According to DFT (LDA), MoSi2-type Ti2Zn has a density of states within about 0.2 eV of the Fermi energy of 1.006 states/eV per atom and a mean Fermi velocity ⟨vF⟩ of 2.698 10⁵ m/s.